Relaxed structures from a DFT study of one triplet O2 molecule in amorphous Ta2O5

They can include metastable forms, forms that only their symmetry keeps from distorting, and reference structures, such as a clean host or a free molecule. Many lattices were held, and may come from another functional. Learned potentials proposed many of the starting structures, and made any amorphous part.

A cell of the film with one added O2 (77 O and 30 Ta atoms, net moment 2 μB), relaxed in r2SCAN+rVV10:
107
Lattice="11.3872 -0.148 0.0195 -0.149 11.5945 -0.032 0.0188 -0.0316 11.5878" pbc="T T T"
O 10.633 3.265 0.048
O 8.231 4.233 0.033
O 1.116 0.985 0.145
O 10.388 6.226 0.213
Ta 2.936 8.613 0.158
O 7.469 10.554 0.392
Ta 6.447 5.003 0.505
O 4.803 8.785 0.501
O 2.482 10.387 0.542
O 1.049 8.034 0.744
Ta 9.795 4.784 1.124
O 9.675 8.693 1.109
O 1.705 3.452 1.296
O 8.731 2.307 1.621
O 6.306 3.47 1.625
O 5.446 6.164 1.586
O 3.661 1.051 1.734
Ta 8.301 9.751 1.826
O 7.027 8.361 1.997
O 3.132 8.007 2.181
Ta 5.167 7.965 2.278
O 9.77 11.067 2.389
O 10.978 4.258 2.495
O 8.574 5.406 2.503
Ta 1.197 7.79 2.795
O 0.674 9.691 2.758
Ta 7.289 2.45 2.942
O 6.606 0.777 2.978
Ta 1.415 4.138 2.986
O 1.839 5.917 3.063
O 10.804 6.95 3.051
O 1.319 0.768 3.186
O 5.006 9.771 3.184
O 3.157 3.26 3.485
Ta 3.05 1.432 3.552
O 7.727 10.301 3.629
Ta 11.182 10.976 3.554
O 5.434 7.29 4.092
Ta 9.387 6.214 4.206
O 8.696 2.29 4.261
O 6.218 3.397 4.278
Ta 6.045 10.827 4.255
O 4.584 0.558 4.364
O 0.638 3.071 4.425
O 8.239 7.739 4.496
O 1.542 8.135 4.634
O 9.938 4.534 4.995
O 11.046 9.815 5.132
O 10.614 0.577 5.22
Ta 10.3 2.668 5.178
O 7.621 5.559 5.198
O 2.715 1.457 5.518
Ta 6.647 7.319 5.529
O 10.5 6.971 5.625
O 6.2 9.299 5.588
O 2.472 4.568 5.941
Ta 6.282 4.242 5.955
O 6.007 0.01 6.191
Ta 0.461 8.269 6.207
Ta 4.402 1.202 6.34
O 5.53 5.904 6.43
O 4.983 2.949 6.693
Ta 10.134 10.743 6.676
O 1.776 3.996 6.768
O 8.313 10.649 6.806
O 10.14 2.74 7.022
O 7.637 3.597 7.045
O 1.797 9.654 7.146
O 1.306 6.933 7.21
O 7.209 8.032 7.399
O 10.539 9.037 7.376
Ta 6.548 9.988 7.509
O 3.759 0.399 7.847
O 4.698 9.649 7.829
Ta 9.169 4.065 8.13
O 10.992 -0.038 8.227
O 10.868 4.943 8.347
Ta 2.962 10.205 8.43
O 3.024 5.542 8.516
O 8.234 5.731 8.591
O 6.737 0.04 8.665
Ta 1.075 5.942 8.822
O 5.519 7.005 9.164
Ta 7.523 7.327 9.396
O 0.491 2.137 9.546
O 8.9 2.937 9.512
O 6.911 9.382 9.489
O 1.996 11.406 9.685
Ta 4.266 5.868 9.836
O 0.535 7.39 9.798
O 2.932 8.918 9.833
Ta 0.22 0.254 10.04
O 9.214 7.98 9.99
O 1.435 4.736 10.324
Ta 6.427 11.164 10.434
O 11.191 9.86 10.613
O 5.287 4.484 10.707
O 4.599 11.407 10.701
O 3.059 2.317 10.771
O 9.914 0.607 10.92
O 7.222 1.289 10.997
Ta 1.269 3.023 11.025
O 7.185 6.532 11.084
O 3.312 6.659 11.165
Ta 10.731 8.104 11.152
Ta 8.913 2.13 11.307
Ta 3.095 0.555 11.584

A cell of the film with one added O2 (77 O and 30 Ta atoms, net moment 2 μB), relaxed in r2SCAN+rVV10:
107
Lattice="11.3872 -0.148 0.0195 -0.149 11.5945 -0.032 0.0188 -0.0316 11.5878" pbc="T T T"
O 10.591 3.244 0.043
O 1.123 0.973 0.144
O 8.221 4.188 0.066
O 10.44 6.205 0.156
Ta 2.946 8.598 0.155
O 7.446 10.535 0.4
Ta 6.456 5.015 0.547
O 4.811 8.774 0.496
O 2.505 10.383 0.518
O 1.045 8.05 0.737
Ta 9.806 4.795 1.092
O 9.669 8.685 1.062
O 1.598 3.48 1.266
O 8.634 2.186 1.64
O 5.423 6.172 1.586
O 3.69 1.074 1.717
O 6.316 3.542 1.754
Ta 8.302 9.737 1.821
O 7.034 8.346 2.006
O 3.123 7.996 2.166
Ta 5.16 7.973 2.28
O 8.565 5.487 2.424
O 9.805 11.035 2.391
O 10.92 4.247 2.511
Ta 1.181 7.827 2.785
O 0.763 9.764 2.75
O 6.5 0.775 3.022
Ta 7.248 2.421 3.006
Ta 1.393 4.166 2.981
O 1.79 5.948 3.048
O 10.784 7.008 3.031
O 4.988 9.743 3.174
O 1.376 0.879 3.284
O 3.167 3.353 3.282
Ta 3.128 1.522 3.545
Ta 11.219 11.01 3.549
O 7.703 10.323 3.6
O 5.381 7.267 4.095
Ta 9.346 6.24 4.158
O 8.669 2.369 4.284
Ta 6.016 10.799 4.269
O 4.47 0.408 4.439
O 6.061 3.19 4.426
O 0.682 3.188 4.512
O 8.195 7.746 4.497
O 1.512 8.167 4.632
O 9.917 4.59 4.979
O 7.546 5.525 5.052
O 10.964 9.821 5.077
O 10.552 0.628 5.179
Ta 10.313 2.741 5.188
O 3.087 2.04 5.467
Ta 6.604 7.285 5.513
O 10.428 7.018 5.599
O 6.154 9.269 5.593
O 1.762 11.373 5.593
Ta 6.33 4.206 5.992
O 6.113 0.045 6.165
Ta 0.434 8.234 6.202
Ta 4.573 1.306 6.363
O 1.314 0.36 6.529
O 5.558 5.866 6.461
Ta 10.101 10.778 6.647
O 8.301 10.572 6.724
O 7.829 3.631 6.918
O 10.253 2.78 7.028
O 5.249 2.938 7.027
O 1.205 6.786 7.117
O 1.851 9.436 7.253
O 7.201 7.991 7.398
O 10.594 9.098 7.363
Ta 6.567 9.946 7.51
O 3.72 0.386 7.685
O 4.723 9.671 7.829
Ta 9.208 4.041 8.182
O 10.751 -0.023 8.304
Ta 2.983 10.198 8.444
O 10.886 4.91 8.457
O 3.014 5.48 8.461
O 8.232 5.682 8.62
O 6.796 -0.005 8.663
Ta 1.102 5.945 8.821
O 5.522 6.907 9.17
Ta 7.523 7.295 9.402
O 0.456 2.124 9.541
O 8.851 2.867 9.51
O 6.903 9.332 9.493
O 1.961 11.415 9.631
Ta 4.251 5.782 9.815
O 0.599 7.434 9.761
O 3.003 8.937 9.847
O 9.234 7.943 9.946
Ta 0.18 0.252 10.03
O 1.456 4.729 10.324
Ta 6.411 11.139 10.429
O 11.198 9.852 10.599
O 4.573 11.408 10.636
O 3.048 2.319 10.755
O 5.292 4.46 10.766
O 9.915 0.583 10.993
O 7.187 1.256 10.992
Ta 1.26 3.016 11.015
O 7.211 6.52 11.104
O 3.31 6.653 11.102
Ta 10.742 8.098 11.119
Ta 8.885 2.096 11.338
Ta 3.088 0.559 11.584

A cell of the film with one added O2 (77 O and 30 Ta atoms, net moment 2 μB), relaxed in r2SCAN+rVV10:
107
Lattice="11.3872 -0.148 0.0195 -0.149 11.5945 -0.032 0.0188 -0.0316 11.5878" pbc="T T T"
Ta 3.068 0.592 0.003
O 10.593 3.25 0.04
O 1.121 0.978 0.146
O 8.221 4.195 0.062
O 10.44 6.209 0.158
Ta 2.944 8.601 0.165
O 7.444 10.538 0.405
Ta 6.456 5.021 0.547
O 4.81 8.779 0.505
O 2.501 10.386 0.526
O 1.042 8.054 0.745
Ta 9.804 4.799 1.091
O 9.666 8.689 1.065
O 1.601 3.486 1.269
O 8.642 2.201 1.642
O 5.424 6.175 1.591
O 3.685 1.076 1.724
O 6.318 3.543 1.749
Ta 8.3 9.74 1.826
O 7.032 8.348 2.013
O 3.121 8.001 2.175
Ta 5.159 7.976 2.287
O 8.562 5.488 2.424
O 9.803 11.04 2.39
O 10.92 4.252 2.51
Ta 1.178 7.833 2.791
O 0.766 9.771 2.756
O 6.505 0.783 3.022
Ta 7.251 2.429 3.007
Ta 1.391 4.173 2.984
O 10.781 7.015 3.035
O 1.788 5.954 3.054
O 4.99 9.75 3.177
O 1.368 0.888 3.284
O 3.165 3.359 3.291
Ta 3.12 1.529 3.55
O 7.704 10.331 3.605
Ta 11.214 11.014 3.552
O 5.375 7.274 4.104
Ta 9.339 6.246 4.157
O 8.672 2.367 4.287
Ta 6.017 10.807 4.271
O 4.474 0.423 4.439
O 6.067 3.207 4.42
O 0.681 3.197 4.516
O 8.189 7.753 4.496
O 1.504 8.172 4.64
O 9.912 4.594 4.974
O 7.543 5.533 5.057
O 10.943 9.819 5.072
O 10.56 0.634 5.187
Ta 10.313 2.748 5.192
O 3.07 2.031 5.475
Ta 6.603 7.293 5.519
O 10.416 7.02 5.604
O 6.156 9.277 5.596
O 1.781 11.319 5.556
Ta 6.328 4.212 5.994
O 6.106 0.049 6.17
Ta 0.424 8.231 6.209
Ta 4.562 1.306 6.366
O 1.34 0.309 6.495
O 5.558 5.872 6.468
Ta 10.1 10.783 6.646
O 8.299 10.588 6.736
O 7.825 3.636 6.92
O 10.252 2.795 7.032
O 5.24 2.942 7.02
O 1.185 6.774 7.117
O 1.848 9.42 7.268
O 7.2 7.999 7.402
O 10.59 9.102 7.366
Ta 6.564 9.954 7.513
O 3.712 0.382 7.686
O 4.721 9.671 7.833
Ta 9.203 4.047 8.188
O 10.775 -0.016 8.295
Ta 2.98 10.194 8.449
O 10.878 4.914 8.484
O 3.013 5.503 8.462
O 8.225 5.688 8.622
O 6.784 0.004 8.667
Ta 1.099 5.95 8.829
O 5.519 6.923 9.179
Ta 7.522 7.303 9.405
O 0.461 2.13 9.543
O 8.843 2.867 9.51
O 6.906 9.341 9.496
O 1.963 11.414 9.638
Ta 4.248 5.795 9.82
O 0.603 7.441 9.767
O 9.236 7.947 9.947
O 3.007 8.938 9.856
Ta 0.184 0.257 10.029
O 1.469 4.73 10.325
Ta 6.41 11.145 10.435
O 11.195 9.857 10.601
O 4.573 11.41 10.647
O 3.051 2.319 10.761
O 5.291 4.47 10.764
O 9.914 0.589 10.987
O 7.188 1.26 10.999
Ta 1.264 3.019 11.019
O 7.211 6.529 11.109
O 3.308 6.657 11.114
Ta 10.741 8.104 11.123
Ta 8.887 2.101 11.338

A cell of the film with one added O2 (77 O and 30 Ta atoms, net moment 2 μB), relaxed in r2SCAN+rVV10:
107
Lattice="11.3872 -0.148 0.0195 -0.149 11.5945 -0.032 0.0188 -0.0316 11.5878" pbc="T T T"
O 10.584 3.224 0.085
O 8.216 4.193 0.095
Ta 2.936 8.569 0.087
O 1.125 0.942 0.169
O 10.417 6.179 0.207
O 4.804 8.731 0.427
O 7.449 10.531 0.365
Ta 6.424 4.975 0.497
O 2.518 10.355 0.477
O 1.057 8.01 0.704
Ta 9.795 4.767 1.149
O 9.676 8.663 1.071
O 1.597 3.464 1.273
O 5.412 6.14 1.541
O 8.615 2.178 1.631
O 3.699 1.04 1.696
O 6.278 3.507 1.718
Ta 8.311 9.732 1.789
O 7.04 8.33 1.95
O 3.13 7.967 2.112
Ta 5.17 7.955 2.222
O 9.794 11.024 2.388
O 8.586 5.444 2.499
O 10.918 4.188 2.558
O 0.709 9.715 2.724
Ta 1.204 7.797 2.76
O 6.51 0.759 3.029
Ta 7.225 2.42 2.986
Ta 1.405 4.131 2.997
O 1.804 5.913 3.042
O 10.809 6.961 3.032
O 5.002 9.716 3.123
O 3.17 3.307 3.283
O 1.424 0.791 3.357
Ta 3.162 1.47 3.537
Ta 11.221 10.988 3.547
O 7.705 10.276 3.576
O 5.423 7.245 4.037
Ta 9.397 6.227 4.203
Ta 6.025 10.757 4.244
O 8.655 2.422 4.257
O 4.478 0.338 4.434
O 6.039 3.188 4.403
O 0.692 3.148 4.53
O 8.228 7.725 4.512
O 1.565 8.15 4.591
O 9.951 4.593 5.071
O 7.572 5.506 5.079
O 11.122 9.88 5.131
O 10.517 0.612 5.152
Ta 10.302 2.716 5.168
O 3.119 1.978 5.445
Ta 6.611 7.266 5.483
O 10.514 7.043 5.598
O 6.142 9.243 5.573
Ta 6.321 4.203 5.969
O 6.154 0.025 6.142
Ta 0.512 8.288 6.183
Ta 4.612 1.28 6.348
O 5.527 5.857 6.409
O 1.248 0.677 6.744
O 8.343 10.519 6.697
Ta 10.141 10.789 6.678
O 10.165 2.683 7.005
O 5.243 2.93 7
O 7.783 3.627 6.959
O 1.883 9.619 7.109
O 1.282 1.828 7.165
O 1.339 6.922 7.173
O 7.206 7.973 7.371
O 10.64 9.1 7.364
Ta 6.585 9.931 7.482
O 3.778 0.424 7.717
O 4.735 9.686 7.82
Ta 9.22 4.033 8.141
O 10.948 4.878 8.257
O 10.667 -0.061 8.388
O 3.004 5.361 8.42
Ta 2.987 10.244 8.4
O 6.838 -0.02 8.633
O 8.292 5.693 8.594
Ta 1.109 5.911 8.773
O 5.525 6.853 9.082
Ta 7.517 7.282 9.37
O 8.902 2.912 9.527
O 6.898 9.312 9.467
O 0.394 2.094 9.594
O 1.942 11.425 9.612
Ta 4.256 5.732 9.741
O 0.53 7.35 9.758
O 2.935 8.935 9.775
O 9.209 7.935 9.964
Ta 0.158 0.207 10.088
O 1.398 4.702 10.299
Ta 6.421 11.134 10.398
O 11.21 9.808 10.621
O 4.579 11.401 10.601
O 3.023 2.304 10.744
O 5.273 4.408 10.71
O 7.192 1.259 10.95
Ta 1.237 3.004 11.027
O 3.297 6.631 10.995
O 9.898 0.553 11.051
O 7.164 6.483 11.052
Ta 10.731 8.045 11.12
Ta 8.89 2.091 11.332
Ta 3.09 0.541 11.56

A cell of the film with one added O2 (77 O and 30 Ta atoms, net moment 2 μB), relaxed in r2SCAN+rVV10:
107
Lattice="11.1904 -0.1699 0.1447 -0.1699 11.0845 -0.0022 0.1446 -0.0031 11.2043" pbc="T T T"
O 7.987 1.129 0.295
O 1.657 4.674 0.541
Ta 5.53 8.948 0.552
Ta 0.665 6.267 0.858
O 9.154 8.606 0.85
O 2.693 7.303 1.052
O 5.716 1.478 1.224
O 0.443 8.216 1.33
O 4.017 9.98 1.259
O 6.818 10.166 1.306
Ta 2.302 9.154 1.486
O 3.519 2.655 1.587
O 10.167 5.567 1.595
Ta 4.506 6.123 1.571
O 0.814 10.474 2.007
O 9.102 10.786 1.972
O 5.175 7.852 2.115
O 5.896 5.175 2.342
Ta 10.26 9.183 2.298
Ta 7.612 0.87 2.384
O 7.495 2.811 2.518
Ta 4.543 1.672 2.868
O 3.336 5.512 2.931
O 0.892 6.157 2.885
O 0.484 1.551 3.143
O 6.1 0.507 3.448
O 10.14 3.546 3.375
O 9.71 7.678 3.411
O 2.355 9.251 3.442
Ta 10.176 5.457 3.547
O 8.237 5.357 3.598
O 3.093 0.797 3.695
Ta 6.826 4.139 3.711
Ta 1.355 0.015 3.908
O 8.788 1.061 3.944
O 5.066 3.077 3.887
O 10.63 9.766 4.244
Ta 2.197 5.785 4.432
Ta 10.29 2.019 4.462
O 4.604 9.611 4.813
O 0.371 4.977 4.875
O 7.875 9.237 5.023
O 7.577 3.103 5.199
O 3.862 6.846 5.194
O 1.513 7.433 5.161
Ta 2.998 8.693 5.34
O 0.533 1.075 5.449
O 9.826 6.31 5.386
Ta 9.452 8.264 5.387
O 2.721 4.31 5.485
O 6.123 5.085 5.579
O 1.741 10.235 5.742
Ta 6.171 9.854 5.895
O 7.183 0.47 6.136
O 10.095 2.99 6.074
O 5.92 7.954 6.223
Ta 10.466 4.802 6.698
Ta 5.204 6.304 6.717
O 10.671 8.879 6.734
O 9.714 0.116 6.869
Ta 0.166 10.859 6.927
Ta 7.176 3.602 6.951
O 8.458 7.598 7
O 5.621 2.497 7.249
O 3.327 8.656 7.227
O 4.796 10.825 7.154
O 3.094 2.155 7.333
O 8.686 4.803 7.322
Ta 2.583 3.975 7.418
O 0.739 4.127 7.514
O 3.604 5.64 7.514
O 11.121 6.359 7.736
Ta 8.112 0.457 7.833
O 7.101 9.665 7.767
O 8.134 2.352 8.051
O 6.051 4.837 8.087
Ta 4.57 1.214 8.184
O 0.572 0.989 8.388
O 5.902 7.124 8.546
O 0.937 9.672 8.533
Ta 7.761 7.993 8.675
Ta 0.132 7.791 8.884
O 3.108 0.091 9.034
Ta 3.065 9.182 9.048
O 6.392 0.793 9.206
O 2.8 3.953 9.316
O 9.586 8.395 9.301
O 2.077 7.633 9.373
O 8.762 10.944 9.421
O 7.924 6.292 9.788
Ta 6.238 5.574 9.898
O 9.877 3.825 10.01
Ta 1.221 0.301 10.057
O 4.599 2.223 10.132
O 4.604 9.081 10.082
O 7.245 9.039 10.389
O 6.898 3.794 10.485
O 11.191 6.496 10.527
Ta 6.489 1.99 10.714
O 10.423 2.989 10.72
O 1.849 1.845 10.892
O 2.038 9.842 10.879
O 10.659 10.706 11.019
Ta 3.06 3.375 11.092
O 4.528 4.886 11.203
O 5.732 6.985 11.167
Ta 8.682 10.229 11.196

A cell of the film with one added O2 (77 O and 30 Ta atoms, net moment 2 μB), relaxed in r2SCAN+rVV10:
107
Lattice="11.1904 -0.1699 0.1447 -0.1699 11.0845 -0.0022 0.1446 -0.0031 11.2043" pbc="T T T"
O 5.692 7.005 0.14
O 8.013 1.173 0.3
O 1.566 4.582 0.531
Ta 5.468 9.032 0.508
Ta 0.632 6.228 0.834
O 9.21 8.612 0.837
O 2.551 7.11 0.868
O 3.999 10.211 1.11
O 5.748 1.538 1.21
O 6.788 10.218 1.281
O 0.506 8.191 1.367
Ta 4.37 6.086 1.514
Ta 2.473 9.011 1.483
O 3.52 2.667 1.575
O 10.102 5.617 1.61
O 4.472 8.039 1.946
O 0.936 10.43 1.99
O 9.097 10.776 1.975
Ta 10.34 9.192 2.276
Ta 7.63 0.912 2.366
O 5.809 5.286 2.401
O 7.48 2.857 2.526
O 7.162 7.804 2.49
Ta 4.551 1.666 2.84
O 3.276 5.482 2.922
O 0.875 6.115 2.876
O 0.521 1.531 3.115
O 10.166 3.549 3.346
O 6.121 0.529 3.428
O 9.754 7.702 3.418
O 2.417 9.193 3.422
Ta 10.158 5.465 3.539
O 8.22 5.345 3.608
O 6.626 7.595 3.571
O 3.138 0.774 3.699
Ta 6.778 4.167 3.71
Ta 1.398 -0.001 3.874
O 8.808 1.103 3.928
O 5.04 3.08 3.865
O 10.676 9.78 4.218
Ta 10.329 2.028 4.431
Ta 2.167 5.773 4.442
O 4.656 9.601 4.811
O 0.361 4.969 4.881
O 7.933 9.292 5.089
O 7.508 3.131 5.209
O 3.879 6.837 5.192
O 1.522 7.431 5.162
Ta 3.038 8.678 5.311
O 0.565 1.078 5.434
O 9.815 6.309 5.382
Ta 9.488 8.277 5.389
O 2.708 4.299 5.492
O 6.103 5.115 5.615
O 1.779 10.222 5.716
Ta 6.192 9.882 5.935
O 10.071 2.982 6.047
O 7.208 0.5 6.167
O 5.933 7.98 6.293
Ta 10.45 4.79 6.691
O 10.704 8.901 6.726
Ta 5.196 6.323 6.763
O 9.756 0.145 6.91
Ta 0.209 10.882 6.917
Ta 7.146 3.623 6.97
O 8.481 7.607 7.007
O 4.817 10.838 7.149
O 3.365 8.647 7.207
O 5.598 2.524 7.289
O 8.682 4.798 7.332
O 3.08 2.131 7.354
Ta 2.57 3.957 7.42
O 0.722 4.115 7.511
O 3.598 5.622 7.52
O 11.095 6.355 7.718
O 7.135 9.696 7.793
Ta 8.147 0.488 7.859
O 8.114 2.38 8.092
O 6.068 4.879 8.127
Ta 4.566 1.208 8.208
O 0.629 0.94 8.425
O 0.974 9.641 8.527
O 5.894 7.149 8.624
Ta 7.784 8.017 8.674
Ta 0.13 7.777 8.864
Ta 3.052 9.12 9.021
O 3.151 0.037 9.06
O 6.394 0.788 9.217
O 2.771 3.935 9.317
O 2.076 7.552 9.27
O 9.595 8.429 9.292
O 8.947 -0.11 9.46
O 7.964 6.321 9.797
Ta 6.277 5.63 9.95
Ta 1.257 0.203 10.093
O 4.605 2.23 10.133
O 4.609 9.012 10.06
O 7.238 9.055 10.398
O 6.895 3.839 10.507
O 11.168 6.497 10.512
Ta 6.513 2.018 10.7
O 1.855 1.778 10.902
O 2.055 9.7 10.869
O 10.681 10.672 11.043
Ta 3.008 3.324 11.083
O 4.478 4.909 11.172
Ta 8.679 10.219 11.216

A cell of the film with one added O2 (77 O and 30 Ta atoms, net moment 2 μB), relaxed in r2SCAN+rVV10:
107
Lattice="11.1904 -0.1699 0.1447 -0.1699 11.0845 -0.0022 0.1446 -0.0031 11.2043" pbc="T T T"
O 8.163 1.125 0.206
O 4.268 5.014 0.276
O 5.617 7.15 0.391
O 1.447 4.69 0.532
Ta 5.496 9.135 0.463
Ta 0.591 6.401 0.821
O 9.249 8.641 0.921
O 5.868 1.463 1.021
O 2.515 7.247 1.001
O 3.378 2.374 1.271
O 6.855 10.234 1.284
O 0.501 8.34 1.449
Ta 2.401 9.242 1.436
O 3.898 10.645 1.394
O 10.021 5.906 1.563
Ta 4.24 6.367 1.93
O 4.348 8.422 1.895
O 9.13 10.804 2.049
O 0.778 10.61 2.062
O 7.615 2.906 2.179
Ta 7.68 0.938 2.308
Ta 4.415 1.313 2.45
Ta 10.3 9.246 2.424
O 5.834 5.575 2.516
O 3.098 5 2.664
O 10.027 3.679 2.923
O 0.759 6.194 2.91
O 5.102 2.956 3.136
O 0.636 1.798 3.153
O 6.175 0.571 3.315
Ta 6.701 4.017 3.347
O 2.247 9.384 3.426
Ta 9.961 5.558 3.48
O 9.649 7.737 3.521
O 8.122 5.329 3.749
O 3.107 0.876 3.76
O 8.917 1.347 3.819
Ta 1.355 0.16 3.912
O 3.622 7.018 3.869
Ta 10.38 2.413 4.236
Ta 2.097 5.64 4.188
O 10.639 9.78 4.367
O 0.115 4.642 4.695
O 4.674 9.525 4.843
O 5.004 4.823 4.922
O 7.14 3.158 4.989
Ta 2.965 8.635 5.114
O 7.769 9.03 5.103
O 1.727 7.146 5.333
O 4.685 3.741 5.434
O 2.419 4.212 5.389
O 9.974 6.356 5.434
O 0.387 1.144 5.459
Ta 9.522 8.275 5.538
O 1.755 10.281 5.658
O 9.531 3.157 5.883
Ta 6.178 9.56 6.019
O 6.995 0.27 6.258
O 5.643 7.679 6.355
Ta 10.537 4.811 6.716
O 6.733 5.113 6.739
Ta 7.67 3.402 6.798
O 10.976 8.654 6.824
O 9.452 10.638 6.769
Ta 0.168 10.839 6.833
O 3.241 8.672 6.995
O 8.596 7.567 7.114
O 3.551 5.615 7.19
O 3.374 2.29 7.272
Ta 2.532 3.959 7.349
O 6.001 2.571 7.423
O 0.651 3.812 7.359
Ta 5.353 6.156 7.4
O 0.266 6.365 7.575
O 4.656 10.603 7.578
O 8.974 4.657 7.692
Ta 8.136 0.199 7.843
O 7.064 9.421 7.854
O 8.438 2.06 8.018
O 0.45 0.962 8.294
Ta 4.774 1.35 8.259
O 1.165 9.822 8.439
Ta 0.479 7.855 8.655
Ta 3.234 9.525 8.73
O 5.337 4.831 8.942
O 5.981 7.185 8.914
Ta 8.039 7.902 8.905
O 3.13 0.369 9.095
O 6.55 0.725 9.207
O 2.361 7.843 9.168
O 2.737 4.062 9.261
O 9.874 8.289 9.315
O 8.824 10.657 9.385
O 7.971 6.268 9.908
Ta 1.229 0.418 10.013
O 4.8 2.308 10.002
O 4.597 9.353 10.138
O 0.319 6.823 10.272
Ta 6.19 5.613 10.357
O 7.326 8.965 10.487
Ta 6.702 2.054 10.634
O 1.704 2.052 10.702
O 7.027 3.899 10.78
O 2.049 9.957 10.915
O 10.681 10.805 11.012
Ta 2.97 3.593 11.092
Ta 8.775 10.22 11.25

A cell of the film with one added O2 (77 O and 30 Ta atoms, net moment 2 μB), relaxed in r2SCAN+rVV10:
107
Lattice="11.1904 -0.1699 0.1447 -0.1699 11.0845 -0.0022 0.1446 -0.0031 11.2043" pbc="T T T"
O 4.231 4.875 0.104
O 8.012 0.974 0.23
O 1.57 4.676 0.525
Ta 5.476 8.96 0.579
Ta 0.632 6.327 0.792
O 9.151 8.565 0.989
O 5.705 1.354 1.141
O 2.675 7.382 1.091
O 3.411 2.415 1.358
O 0.428 8.264 1.361
Ta 2.233 9.268 1.439
O 3.998 10.011 1.351
O 6.825 10.103 1.385
O 10.143 5.682 1.551
Ta 4.4 6.176 1.633
O 6.043 5.196 1.849
O 0.715 10.544 2.039
O 9.107 10.768 2.042
O 7.669 2.713 2.124
O 5.166 7.865 2.166
Ta 7.573 0.761 2.336
Ta 10.259 9.181 2.417
Ta 4.472 1.644 2.725
O 3.266 5.288 2.814
O 0.854 6.168 2.857
O 0.427 1.653 3.099
O 10.004 3.593 3.233
Ta 6.95 4.063 3.167
O 6.05 0.583 3.413
O 5.108 3.198 3.414
O 8.201 5.434 3.422
O 2.267 9.439 3.437
Ta 10.13 5.507 3.539
O 9.773 7.652 3.537
O 3.022 0.961 3.744
Ta 1.304 0.141 3.918
O 8.71 1.111 3.939
O 5.771 5.754 4.308
Ta 2.116 5.855 4.326
Ta 10.198 2.108 4.357
O 10.587 9.779 4.353
O 3.627 7.126 4.486
O 0.24 4.903 4.812
O 7.249 3.294 4.898
O 4.596 9.675 4.97
O 4.959 5.256 5.091
O 7.782 9.001 5.116
O 1.364 7.416 5.216
Ta 2.893 8.703 5.243
O 0.322 1.181 5.444
O 2.602 4.339 5.36
O 9.707 6.259 5.447
Ta 9.495 8.223 5.535
O 1.665 10.387 5.713
O 9.6 3.144 5.908
Ta 6.149 9.571 6.035
O 6.979 0.276 6.259
O 5.637 7.712 6.375
O 6.767 5.125 6.691
Ta 7.641 3.4 6.764
Ta 10.518 4.829 6.763
O 9.419 10.775 6.754
O 10.866 8.718 6.877
Ta 0.11 10.857 6.884
O 3.383 2.259 7.136
O 3.171 8.663 7.108
O 8.607 7.58 7.166
O 5.968 2.563 7.339
O 0.697 3.836 7.301
Ta 2.57 3.944 7.283
O 3.522 5.647 7.311
Ta 5.357 6.137 7.347
O 0.206 6.42 7.56
O 4.632 10.621 7.591
O 8.937 4.612 7.717
Ta 8.101 0.222 7.857
O 7.042 9.433 7.87
O 8.417 2.068 7.982
Ta 4.73 1.345 8.207
O 0.397 1.033 8.311
O 1.055 9.852 8.484
Ta 0.41 7.878 8.708
O 6.106 7.106 8.813
O 5.432 4.758 8.851
Ta 8.004 7.911 8.918
Ta 3.224 9.539 8.86
O 3.07 0.402 9.067
O 6.503 0.762 9.198
O 2.717 3.92 9.201
O 2.257 7.895 9.28
O 9.843 8.305 9.426
O 8.781 10.648 9.395
O 8.033 6.248 9.948
Ta 1.153 0.412 9.995
O 4.703 2.261 10.026
O 4.619 9.286 10.098
O 0.285 6.714 10.25
Ta 6.292 5.514 10.27
O 7.29 8.935 10.521
Ta 6.562 1.951 10.716
O 7.047 3.736 10.711
O 1.643 1.999 10.795
O 2.044 10.023 10.889
Ta 2.976 3.46 11.021
O 10.642 10.726 11.021
O 5.491 7.05 11.173
Ta 8.739 10.154 11.252
